When gaseous i-C4H10 (name: isobutane) is calculated with G0W0@ωB97X-D3(BJ)//ωB97X-D3(BJ), the ionization energy of occupied level 1, counted from the highest, degenerate levels grouped is 11.9 eV, the ionization energy of occupied level 2, counted from the highest, degenerate levels grouped is 11.9 eV, the ionization energy of occupied level 3, counted from the highest, degenerate levels grouped is 13.2 eV, the ionization energy of occupied level 4, counted from the highest, degenerate levels grouped is 13.7 eV, the ionization energy of occupied level 5, counted from the highest, degenerate levels grouped is 15.1 eV and the ionization energy of occupied level 6, counted from the highest, degenerate levels grouped is 16.0 eV. When gaseous InMe2(NiPr2) (name: (diisopropylamido)dimethylindium) is calculated with G0W0@ωB97X-D3(BJ)//ωB97X-D3(BJ), the ionization energy of occupied level 1, counted from the highest, degenerate levels grouped is 7.5 eV. We ran G0W0@ωB97X-D3(BJ)//ωB97X-D3(BJ) on gaseous AuF3 (name: gold trifluoride) (remark: not checked against measurements) and found that its ionization energy of occupied level 1, counted from the highest, degenerate levels grouped is 13.0 eV, its ionization energy of occupied level 2, counted from the highest, degenerate levels grouped is 14.1 eV, its ionization energy of occupied level 3, counted from the highest, degenerate levels grouped is 14.2 eV, its ionization energy of occupied level 4, counted from the highest, degenerate levels grouped is 14.7 eV, its ionization energy of occupied level 5, counted from the highest, degenerate levels grouped is 14.9 eV and its ionization energy of occupied level 6, counted from the highest, degenerate levels grouped is 15.3 eV. When gaseous RhCp(CO)(PH3) (name: carbonyl(cyclopentadienyl)(phosphine)rhodium) is calculated with G0W0@ωB97X-D3(BJ)//ωB97X-D3(BJ) (remark: not checked against measurements), the ionization energy of occupied level 1, counted from the highest, degenerate levels grouped is 6.9 eV, the ionization energy of occupied level 2, counted from the highest, degenerate levels grouped is 7.8 eV, the ionization energy of occupied level 3, counted from the highest, degenerate levels grouped is 8.8 eV, the ionization energy of occupied level 4, counted from the highest, degenerate levels grouped is 9.0 eV, the ionization energy of occupied level 5, counted from the highest, degenerate levels grouped is 9.5 eV and the ionization energy of occupied level 6, counted from the highest, degenerate levels grouped is 10.0 eV. When gaseous Nb(SH) (name: (sulfanyl)niobium) is calculated with G0W0@ωB97X-D3(BJ)//ωB97X-D3(BJ) (remark: not checked against measurements), the ionization energy of occupied level 1, counted from the highest, degenerate levels grouped is 7.1 eV, the ionization energy of occupied level 2, counted from the highest, degenerate levels grouped is 7.3 eV, the ionization energy of occupied level 3, counted from the highest, degenerate levels grouped is 9.5 eV, the ionization energy of occupied level 4, counted from the highest, degenerate levels grouped is 10.1 eV, the ionization energy of occupied level 5, counted from the highest, degenerate levels grouped is 10.4 eV and the ionization energy of occupied level 6, counted from the highest, degenerate levels grouped is 13.3 eV. We ran G0W0@ωB97X-D3(BJ)//ωB97X-D3(BJ) on gaseous Ni(OAc) (name: (acetato)nickel) (remark: not checked against measurements) and found that its ionization energy of occupied level 1, counted from the highest, degenerate levels grouped is 7.8 eV, its ionization energy of occupied level 2, counted from the highest, degenerate levels grouped is 8.4 eV, its ionization energy of occupied level 3, counted from the highest, degenerate levels grouped is 9.1 eV, its ionization energy of occupied level 4, counted from the highest, degenerate levels grouped is 9.1 eV, its ionization energy of occupied level 5, counted from the highest, degenerate levels grouped is 9.3 eV and its ionization energy of occupied level 6, counted from the highest, degenerate levels grouped is 9.9 eV. When gaseous MoCl4(NH2) (name: amidotetrachloromolybdenum) is calculated with G0W0@ωB97X-D3(BJ)//ωB97X-D3(BJ) (remark: not checked against measurements), the ionization energy of occupied level 1, counted from the highest, degenerate levels grouped is 9.4 eV, the ionization energy of occupied level 2, counted from the highest, degenerate levels grouped is 10.9 eV, the ionization energy of occupied level 3, counted from the highest, degenerate levels grouped is 11.0 eV, the ionization energy of occupied level 4, counted from the highest, degenerate levels grouped is 11.3 eV, the ionization energy of occupied level 5, counted from the highest, degenerate levels grouped is 11.7 eV and the ionization energy of occupied level 6, counted from the highest, degenerate levels grouped is 11.7 eV. When gaseous FeCpMe(CO)2 (name: dicarbonyl(cyclopentadienyl)(methyl)iron) is calculated with G0W0@ωB97X-D3(BJ)//ωB97X-D3(BJ) (remark: not checked against measurements), the ionization energy of occupied level 1, counted from the highest, degenerate levels grouped is 7.9 eV, the ionization energy of occupied level 2, counted from the highest, degenerate levels grouped is 8.2 eV, the ionization energy of occupied level 3, counted from the highest, degenerate levels grouped is 8.6 eV, the ionization energy of occupied level 4, counted from the highest, degenerate levels grouped is 9.0 eV, the ionization energy of occupied level 5, counted from the highest, degenerate levels grouped is 9.8 eV and the ionization energy of occupied level 6, counted from the highest, degenerate levels grouped is 9.8 eV. When gaseous Nb(OH)2 (name: dihydroxoniobium) is calculated with G0W0@ωB97X-D3(BJ)//ωB97X-D3(BJ) (remark: not checked against measurements), the ionization energy of occupied level 1, counted from the highest, degenerate levels grouped is 7.2 eV, the ionization energy of occupied level 2, counted from the highest, degenerate levels grouped is 7.5 eV, the ionization energy of occupied level 3, counted from the highest, degenerate levels grouped is 11.7 eV, the ionization energy of occupied level 4, counted from the highest, degenerate levels grouped is 12.4 eV, the ionization energy of occupied level 5, counted from the highest, degenerate levels grouped is 15.7 eV and the ionization energy of occupied level 6, counted from the highest, degenerate levels grouped is 17.9 eV. When gaseous Co(EtCp)2 (name: bis(ethylcyclopentadienyl)cobalt) is calculated with G0W0@ωB97X-D3(BJ)//ωB97X-D3(BJ) (remark: not checked against measurements), the ionization energy of occupied level 1, counted from the highest, degenerate levels grouped is 5.6 eV, the ionization energy of occupied level 2, counted from the highest, degenerate levels grouped is 6.9 eV, the ionization energy of occupied level 3, counted from the highest, degenerate levels grouped is 7.6 eV, the ionization energy of occupied level 4, counted from the highest, degenerate levels grouped is 7.9 eV, the ionization energy of occupied level 5, counted from the highest, degenerate levels grouped is 8.2 eV and the ionization energy of occupied level 6, counted from the highest, degenerate levels grouped is 8.3 eV. When gaseous Co(CF3)(CO)3 (name: tricarbonyl(trifluoromethyl)cobalt) is calculated with G0W0@ωB97X-D3(BJ)//ωB97X-D3(BJ) (remark: not checked against measurements; a ground state's spin is unsure), the ionization energy of occupied level 1, counted from the highest, degenerate levels grouped is 8.4 eV, the ionization energy of occupied level 2, counted from the highest, degenerate levels grouped is 9.0 eV, the ionization energy of occupied level 3, counted from the highest, degenerate levels grouped is 10.2 eV, the ionization energy of occupied level 4, counted from the highest, degenerate levels grouped is 10.8 eV, the ionization energy of occupied level 5, counted from the highest, degenerate levels grouped is 14.3 eV and the ionization energy of occupied level 6, counted from the highest, degenerate levels grouped is 14.7 eV. We ran G0W0@ωB97X-D3(BJ)//ωB97X-D3(BJ) on gaseous RuI2(CO)4 (name: tetracarbonyldiiodoruthenium) (remark: not checked against measurements) and found that its ionization energy of occupied level 1, counted from the highest, degenerate levels grouped is 8.6 eV, its ionization energy of occupied level 2, counted from the highest, degenerate levels grouped is 8.9 eV, its ionization energy of occupied level 3, counted from the highest, degenerate levels grouped is 8.9 eV, its ionization energy of occupied level 4, counted from the highest, degenerate levels grouped is 9.1 eV, its ionization energy of occupied level 5, counted from the highest, degenerate levels grouped is 10.5 eV and its ionization energy of occupied level 6, counted from the highest, degenerate levels grouped is 10.7 eV. We ran G0W0@ωB97X-D3(BJ)//ωB97X-D3(BJ) on gaseous Se2 (name: diselenium) (remark: not checked against measurements) and found that its ionization energy of occupied level 1, counted from the highest, degenerate levels grouped is 9.0 eV, its ionization energy of occupied level 2, counted from the highest, degenerate levels grouped is 10.4 eV, its ionization energy of occupied level 3, counted from the highest, degenerate levels grouped is 11.9 eV, its ionization energy of occupied level 4, counted from the highest, degenerate levels grouped is 12.0 eV, its ionization energy of occupied level 5, counted from the highest, degenerate levels grouped is 12.7 eV and its ionization energy of occupied level 6, counted from the highest, degenerate levels grouped is 18.4 eV. We ran G0W0@ωB97X-D3(BJ)//ωB97X-D3(BJ) on gaseous IrO (name: iridium monoxide) (remark: not checked against measurements; a ground state's spin is unsure) and found that its ionization energy of occupied level 1, counted from the highest, degenerate levels grouped is 8.6 eV, its ionization energy of occupied level 2, counted from the highest, degenerate levels grouped is 9.3 eV, its ionization energy of occupied level 3, counted from the highest, degenerate levels grouped is 9.5 eV, its ionization energy of occupied level 4, counted from the highest, degenerate levels grouped is 10.1 eV, its ionization energy of occupied level 5, counted from the highest, degenerate levels grouped is 12.4 eV and its ionization energy of occupied level 6, counted from the highest, degenerate levels grouped is 13.7 eV. We ran G0W0@ωB97X-D3(BJ)//ωB97X-D3(BJ) on gaseous YMe (name: methylyttrium) (remark: not checked against measurements) and found that its ionization energy of occupied level 1, counted from the highest, degenerate levels grouped is 6.0 eV, its ionization energy of occupied level 2, counted from the highest, degenerate levels grouped is 9.4 eV, its ionization energy of occupied level 3, counted from the highest, degenerate levels grouped is 13.4 eV, its ionization energy of occupied level 4, counted from the highest, degenerate levels grouped is 21.1 eV and its ionization energy of occupied level 5, counted from the highest, degenerate levels grouped is 33.3 eV. We ran G0W0@ωB97X-D3(BJ)//ωB97X-D3(BJ) on gaseous Si(O)H(OH) (name: hydrido(hydroxo)oxosilicon) and found that its ionization energy of occupied level 1, counted from the highest, degenerate levels grouped is 11.2 eV, its ionization energy of occupied level 2, counted from the highest, degenerate levels grouped is 11.6 eV, its ionization energy of occupied level 3, counted from the highest, degenerate levels grouped is 12.7 eV, its ionization energy of occupied level 4, counted from the highest, degenerate levels grouped is 14.5 eV, its ionization energy of occupied level 5, counted from the highest, degenerate levels grouped is 15.4 eV and its ionization energy of occupied level 6, counted from the highest, degenerate levels grouped is 15.9 eV. When gaseous AlH2(PH3) (name: dihydrido(phosphine)aluminium) is calculated with G0W0@ωB97X-D3(BJ)//ωB97X-D3(BJ) (remark: not checked against measurements), the ionization energy of occupied level 1, counted from the highest, degenerate levels grouped is 6.8 eV, the ionization energy of occupied level 2, counted from the highest, degenerate levels grouped is 10.4 eV, the ionization energy of occupied level 3, counted from the highest, degenerate levels grouped is 10.7 eV, the ionization energy of occupied level 4, counted from the highest, degenerate levels grouped is 11.2 eV, the ionization energy of occupied level 5, counted from the highest, degenerate levels grouped is 14.0 eV and the ionization energy of occupied level 6, counted from the highest, degenerate levels grouped is 14.5 eV. When gaseous Zn(OiPr)2 (name: diisopropoxozinc) is calculated with G0W0@ωB97X-D3(BJ)//ωB97X-D3(BJ), the ionization energy of occupied level 1, counted from the highest, degenerate levels grouped is 9.8 eV. We ran G0W0@ωB97X-D3(BJ)//ωB97X-D3(BJ) on gaseous Pt(CO)2(PMe3) (name: dicarbonyl(trimethylphosphine)platinum) (remark: not checked against measurements) and found that its ionization energy of occupied level 1, counted from the highest, degenerate levels grouped is 7.7 eV, its ionization energy of occupied level 2, counted from the highest, degenerate levels grouped is 8.4 eV, its ionization energy of occupied level 3, counted from the highest, degenerate levels grouped is 8.7 eV, its ionization energy of occupied level 4, counted from the highest, degenerate levels grouped is 9.2 eV, its ionization energy of occupied level 5, counted from the highest, degenerate levels grouped is 9.6 eV and its ionization energy of occupied level 6, counted from the highest, degenerate levels grouped is 11.8 eV. We ran G0W0@ωB97X-D3(BJ)//ωB97X-D3(BJ) on gaseous BMe2Ph (name: dimethyl(phenyl)borane) and found that its ionization energy of occupied level 1, counted from the highest, degenerate levels grouped is 9.2 eV, its ionization energy of occupied level 2, counted from the highest, degenerate levels grouped is 11.0 eV, its ionization energy of occupied level 3, counted from the highest, degenerate levels grouped is 12.3 eV, its ionization energy of occupied level 4, counted from the highest, degenerate levels grouped is 12.9 eV, its ionization energy of occupied level 5, counted from the highest, degenerate levels grouped is 13.0 eV and its ionization energy of occupied level 6, counted from the highest, degenerate levels grouped is 13.5 eV. We ran G0W0@ωB97X-D3(BJ)//ωB97X-D3(BJ) on gaseous Cu(MeCp)2 (name: bis(methylcyclopentadienyl)copper) (remark: not checked against measurements) and found that its ionization energy of occupied level 1, counted from the highest, degenerate levels grouped is 7.0 eV, its ionization energy of occupied level 2, counted from the highest, degenerate levels grouped is 7.3 eV, its ionization energy of occupied level 3, counted from the highest, degenerate levels grouped is 7.8 eV, its ionization energy of occupied level 4, counted from the highest, degenerate levels grouped is 8.3 eV, its ionization energy of occupied level 5, counted from the highest, degenerate levels grouped is 8.3 eV and its ionization energy of occupied level 6, counted from the highest, degenerate levels grouped is 8.6 eV. We ran G0W0@ωB97X-D3(BJ)//ωB97X-D3(BJ) on gaseous W(NtBu)(NMe2) (name: (tert-butylimido)(dimethylamido)tungsten) (remark: not checked against measurements; a ground state's spin is unsure) and found that its ionization energy of occupied level 1, counted from the highest, degenerate levels grouped is 7.0 eV, its ionization energy of occupied level 2, counted from the highest, degenerate levels grouped is 7.4 eV, its ionization energy of occupied level 3, counted from the highest, degenerate levels grouped is 7.9 eV, its ionization energy of occupied level 4, counted from the highest, degenerate levels grouped is 8.4 eV, its ionization energy of occupied level 5, counted from the highest, degenerate levels grouped is 8.7 eV and its ionization energy of occupied level 6, counted from the highest, degenerate levels grouped is 8.9 eV. When gaseous IrI(CO) (name: carbonyliodoiridium) is calculated with G0W0@ωB97X-D3(BJ)//ωB97X-D3(BJ) (remark: not checked against measurements; a ground state's spin is unsure), the ionization energy of occupied level 1, counted from the highest, degenerate levels grouped is 8.9 eV, the ionization energy of occupied level 2, counted from the highest, degenerate levels grouped is 9.1 eV, the ionization energy of occupied level 3, counted from the highest, degenerate levels grouped is 9.9 eV, the ionization energy of occupied level 4, counted from the highest, degenerate levels grouped is 10.5 eV, the ionization energy of occupied level 5, counted from the highest, degenerate levels grouped is 11.0 eV and the ionization energy of occupied level 6, counted from the highest, degenerate levels grouped is 11.0 eV. When gaseous AsH2(OtBu) (name: (tert-butoxy)arsine) is calculated with G0W0@ωB97X-D3(BJ)//ωB97X-D3(BJ), the ionization energy of occupied level 1, counted from the highest, degenerate levels grouped is 9.9 eV, the ionization energy of occupied level 2, counted from the highest, degenerate levels grouped is 10.3 eV, the ionization energy of occupied level 3, counted from the highest, degenerate levels grouped is 11.0 eV, the ionization energy of occupied level 4, counted from the highest, degenerate levels grouped is 12.4 eV, the ionization energy of occupied level 5, counted from the highest, degenerate levels grouped is 12.7 eV and the ionization energy of occupied level 6, counted from the highest, degenerate levels grouped is 13.0 eV.